{"compound": "interstitial Hf in amorphous Ti35Al15N50", "system": "initial guess: largest voids, structure relaxed, mean across sites", "method": "RPBE on r²SCAN geometries", "remark": "not checked against measurements; a learned potential made the glass; an estimate, as the glass settled further at some sites", "solution energy (against bulk Hf) [eV]": -0.82}